## Co6PtAl (R-3m), double counting: fixed, bands: r2scan, kelvin: 600
r²SCAN+DMFT at 600 K with a fixed double counting results
magnetic ions' share of the states at the poorer edge of the gap by DMFT, taken as 0 if there is no gap or a wide band sets it: 0.00 %

## Y3VPd12 (Im-3m), double counting: fixed, bands: r2scan, kelvin: 600
r²SCAN+DMFT at 600 K with a fixed double counting results
magnetic ions' share of the states at the poorer edge of the gap by DMFT, taken as 0 if there is no gap or a wide band sets it: 0.00 %

## TiMn2SiC2 (P6_3/mmc), double counting: fixed, bands: r2scan, kelvin: 600
r²SCAN+DMFT at 600 K with a fixed double counting results
magnetic ions' share of the states at the poorer edge of the gap by DMFT, taken as 0 if there is no gap or a wide band sets it: 0.00 %

## Mo2MnRu3Zn2 (Pn-3m), double counting: fixed, bands: pbesol, kelvin: 600
PBEsol+DMFT at 600 K with a fixed double counting results
magnetic ions' share of the states at the poorer edge of the gap by DMFT, taken as 0 if there is no gap or a wide band sets it: 0.00 %

## Ni9Sn (Cmmm), double counting: fixed, bands: pbesol, kelvin: 600
PBEsol+DMFT at 600 K with a fixed double counting results
magnetic ions' share of the states at the poorer edge of the gap by DMFT, taken as 0 if there is no gap or a wide band sets it: 0.00 %

## ZnMnN2 (P1), double counting: following, bands: r2scan, kelvin: 600
r²SCAN+DMFT at 600 K results
magnetic ions' share of the states at the poorer edge of the gap by DMFT, taken as 0 if there is no gap or a wide band sets it: 0.00 %

## Cr4Pd (I4/m), double counting: fixed, bands: pbesol, kelvin: 600
PBEsol+DMFT at 600 K with a fixed double counting results
magnetic ions' share of the states at the poorer edge of the gap by DMFT, taken as 0 if there is no gap or a wide band sets it: 0.00 %

## tau4-FeAl3Si2 (Pbcn)
r²SCAN+DMFT at 600 K with a fixed double counting results
magnetic ions' share of the states at the poorer edge of the gap by DMFT, taken as 0 if there is no gap or a wide band sets it: 0.00 %

## ZrTiCr2Ge2 (I4mm)
PBEsol+DMFT at 600 K with a fixed double counting results
magnetic ions' share of the states at the poorer edge of the gap by DMFT, taken as 0 if there is no gap or a wide band sets it: 0.00 %

## Fe2PdSb6 (Pnnm), double counting: fixed, kelvin: 600
PBEsol+DMFT at 600 K with a fixed double counting results
magnetic ions' share of the states at the poorer edge of the gap by DMFT, taken as 0 if there is no gap or a wide band sets it: 0.00 %

## A15 V3Pt (Pm-3n), double counting: fixed, bands: r2scan, kelvin: 600
r²SCAN+DMFT at 600 K with a fixed double counting results
magnetic ions' share of the states at the poorer edge of the gap by DMFT, taken as 0 if there is no gap or a wide band sets it: 0.00 %

## Mn3GeC (Cmcm), double counting: fixed, bands: r2scan, kelvin: 600
r²SCAN+DMFT at 600 K with a fixed double counting results
magnetic ions' share of the states at the poorer edge of the gap by DMFT, taken as 0 if there is no gap or a wide band sets it: 0.00 %

## Nb6Mn6ZnGaSi4 (P-62m), double counting: fixed, bands: r2scan, kelvin: 600
r²SCAN+DMFT at 600 K with a fixed double counting results
magnetic ions' share of the states at the poorer edge of the gap by DMFT, taken as 0 if there is no gap or a wide band sets it: 0.00 %

## BiV2O6 (P-1)
r²SCAN+DMFT at 600 K results
magnetic ions' share of the states at the poorer edge of the gap by DMFT, taken as 0 if there is no gap or a wide band sets it: 40 %

## Mo2MnAlGe5 (C2), double counting: fixed, bands: pbesol, kelvin: 600
PBEsol+DMFT at 600 K with a fixed double counting results
magnetic ions' share of the states at the poorer edge of the gap by DMFT, taken as 0 if there is no gap or a wide band sets it: 0.00 %

## NiCoSe4 (Pnma)
r²SCAN+DMFT at 600 K with a fixed double counting results
magnetic ions' share of the states at the poorer edge of the gap by DMFT, taken as 0 if there is no gap or a wide band sets it: 0.00 %